First-principles data

r2SCAN+rVV10 gives Ca4NSbTe [Cmcm] a hole mass (harmonic mean over directions) of 0.303 m_e.
DFT (LDA) predicts that Y2Ag2TeSSe2 [Cm] has a hole mass (harmonic mean over directions) of 0.400 m_e.
DFT (r2SCAN) gives La4SeS3Cl4 [Pm] a hole mass (harmonic mean over directions) of 0.801 m_e, a highest zone-centre vibration of the computed cell of 262.6 cm⁻¹ and an energy of mixing from LaSeCl and LaSCl in the Pnma structure of 3.429 meV/atom.
DFT (PBEsol) predicts that CsNa2SbO4 [I-42m] (remark: doubtful) has a hole mass (harmonic mean over directions) of 1.723 m_e.
DFT (PBEsol) gives La2SH4 [R-3m] a hole mass (harmonic mean over directions) of 0.312 m_e, a shear modulus (Hill average) of 46.07 GPa, a Young's modulus (Hill average) of 115.6 GPa, an elastic constant C11 of 165.6 GPa and an elastic constant C12 of 50.09 GPa.
DFT (PBEsol) predicts that CaZnC2N4 [R-3m] (1 + 1 superlattice) (remark: doubtful) has a hole mass (harmonic mean over directions) of 0.944 m_e.
DFT (r2SCAN) predicts that TlCu3SeS [C2/m] has a hole mass (harmonic mean over directions) of 0.551 m_e and a highest zone-centre vibration of the computed cell of 319.1 cm⁻¹.
vdW-DF-cx predicts that MgPbSe2 [P-3m1] has a hole mass (harmonic mean over directions) of 0.272 m_e.
TASK gives RbCdClBr2 [P21/m] (remark: doubtful) a hole mass (harmonic mean over directions) of 4.175 m_e.
r2SCAN+D3(BJ) gives PoSe2 [C2/m] (remark: doubtful) a hole mass (harmonic mean over directions) of 0.184 m_e.
vdW-DF2 gives MgBi2F12 [P-1] (remark: doubtful) a hole mass (harmonic mean over directions) of 4.549 m_e.
DFT (PBEsol) gives CsZn2BO3Cl2 [R32] a hole mass (harmonic mean over directions) of 1.992 m_e, a shear modulus (Hill average) of 13.77 GPa, a Young's modulus (Hill average) of 36.56 GPa, an elastic constant C11 of 90.19 GPa and an elastic constant C12 of 38.15 GPa.
DFT (r2SCAN) gives KRbCdSnCl6 [R3] a hole mass (harmonic mean over directions) of 0.846 m_e and a highest zone-centre vibration of the computed cell of 261.1 cm⁻¹.
DFT (LDA) predicts that KTiF5 [Immm] (remark: doubtful) has a hole mass (harmonic mean over directions) of 9.033 m_e.
DFT (PBEsol) gives LaAuOS [Cmme] a hole mass (harmonic mean over directions) of 0.269 m_e, a shear modulus (Hill average) of 34.08 GPa, a Young's modulus (Hill average) of 90.28 GPa, a Poisson's ratio (Hill average) of 0.324 and a longitudinal speed of sound in a polycrystal of 3.931 km/s.
DFT (PBEsol) gives HfSnS4 [I-4] a hole mass (harmonic mean over directions) of 0.996 m_e, a shear modulus (Hill average) of 6.67 GPa, a Young's modulus (Hill average) of 16.61 GPa, an elastic constant C11 of 17.09 GPa and an elastic constant C12 of 2.28 GPa.
MS2 predicts that Au3NbSeTe3 [R3m] has a hole mass (harmonic mean over directions) of 0.281 m_e.
DFT (PBEsol) gives ordered Ta0.5Nb0.5N [Pmm2] (remark: doubtful) a hole mass (harmonic mean over directions) of 0.174 m_e.
GAM predicts that BaGa2H6 [R3m] (remark: doubtful) has a hole mass (harmonic mean over directions) of 1.177 m_e.
rVV10 gives ScSb3Se2Te4 [R3m] (remark: doubtful: the gap is so narrow that the bands may be inverted) a hole mass (harmonic mean over directions) of 0.229 m_e.
DFT (LDA) predicts that Al3P2As [I-4m2] has a hole mass (harmonic mean over directions) of 0.300 m_e.
DFT (r2SCAN) gives AgCuZnGeSe4 [I-4] a hole mass (harmonic mean over directions) of 0.205 m_e.
MGGAC gives AuIn4AlSe8 [P-42m] (remark: doubtful) a hole mass (harmonic mean over directions) of 1.097 m_e.
DFT (r2SCAN) predicts that Li2Ca2Br5Cl [P1] has a hole mass (harmonic mean over directions) of 1.373 m_e, a highest zone-centre vibration of the computed cell of 262.1 cm⁻¹ and an energy of mixing from LiCaCl3 and LiCaBr3 in the R3c structure of 2.921 meV/atom.